DFT results

ωB97M-V//ωB97X-D3(BJ) gives the gas-phase dissociation YCl2I⁻ → YClI + Cl⁻ (remark: not checked against measurements) an energy change on dissociation at 0 K of 3.36 eV.

harmonic transition-state theory on optB88-vdW//rev-vdW-DF2 gives the reaction SiH3SiHSiH3* → SiH3SiH* + SiH3* on Si-terminated CoSi2(111) (remark: the same calculation in rev-vdW-DF2 missed its lab check on barriers; the saddle has no imaginary mode on a rigid slab) a base-10 logarithm of the per-site reverse rate constant in s⁻¹ at 300 °C and unit coverages of 7.9.

DFT (r2SCAN) gives an In atom (with a share of the trapped electrons; neighbours O at 2.21, 2.21, 2.22, 2.22 and 2.27 Å; nearest metal In at 2.84 Å; 2.5 Å from the defect) at an O vacancy holding one H (charge -1; as H on metal; the missing O was bonded to 3 In and 1 Zn; nearest metals In at 1.9 Å, Zn at 2.3 Å, In at 2.3 Å, In at 2.5 Å and In at 3.7 Å) in amorphous InGaZnO_x (In/Ga/Zn molar ratio 5/1/3) (remark: such values missed their lab check, which had only other elements; a learned potential made the glass; it may ionize in a larger cell; metals trap two of the electrons, and in HSE06 such forms are almost never as stable as charge +1) a ¹¹⁵In NMR quadrupolar coupling parameter C_Q of 86 MHz and an electric field gradient asymmetry parameter of 0.83.

rev-vdW-DF2 gives the dissociation step *CH2C(O)CHCC(CC)CC → *CH2C(O)CHCC(C)CC + *C on the (10-11) facet of Ru (remark: this method missed its lab check) an activation energy from the adsorbed reactant of 0.99 eV.

binary-encounter-Bethe (BEB) theory on Hartree-Fock orbitals with an ωB97M-V threshold gives gaseous MoCl2(OEt) (name: dichloro(ethoxo)molybdenum) (remark: not checked against measurements; Hartree-Fock's electronic state may differ from DFT's) a total electron-impact ionization cross section at 10 eV of 0.110 Å², a total electron-impact ionization cross section at 12 eV of 0.333 Å², a total electron-impact ionization cross section at 15 eV of 1.78 Å², a total electron-impact ionization cross section at 20 eV of 5.51 Å², a total electron-impact ionization cross section at 30 eV of 10.9 Å² and a total electron-impact ionization cross section at 50 eV of 15.5 Å².

r2SCAN+rVV10 gives the reaction O-H* + HfCp2Cl2 → O-Hf(C5H5)Cl2* + CpH (HfCp2Cl2 = dichlorobis(cyclopentadienyl)hafnium) at a full inhibitor layer of butanethiol (bound by BuSH + OH* → C4H9S* + H2O; 3.3 per nm²) on a-HfO2 slab with 6.7 surface OH per nm² (supercell area of 1.19 nm²) (remark: not checked against measurements; a surface atom is drawn up, over an unknown barrier; from a constrained structure, not a true saddle; one patch of a glass that a learned potential made) a saddle-point energy relative to the isolated reactants of 1.44 eV, an activation barrier from the adsorbed state of 2.27 eV and a ΔETS = ETS(with inhibitor) − ETS(without inhibitor), best site on each surface of 2.15 eV.

r2SCAN+rVV10//rev-vdW-DF2 predicts that an adlayer of Cp on Si-terminated TiSi(210) (axes b < c < a) (1.95 nm² cell) (remark: not checked against measurements) has an average formation energy per adsorbate with respect to CH4 and H2 gases, 0.5 adsorbates/nm² of 5.38 eV, an average formation energy per adsorbate with respect to CH4 and H2 gases, 1.0 adsorbates/nm² of 5.37 eV, an average formation energy per adsorbate with respect to CH4 and H2 gases, 1.5 adsorbates/nm² of 5.40 eV, an average formation energy per adsorbate with respect to CH4 and H2 gases, 2.1 adsorbates/nm² of 5.42 eV and an average formation energy per adsorbate with respect to CH4 and H2 gases, 2.6 adsorbates/nm² of 5.54 eV.

r2SCAN with semicore states predicts that an O atom (bonded to 1 In and 2 Ga at 1.81 to 2.21 Å) in amorphous In-Ga-Zn oxide (In:Ga:Zn = 3:1:2) (defect-free, quenched sample 4) (remark: such values missed their lab check; a learned potential made the glass) has a NQCC C_Q for ¹⁷O of 5.06 MHz.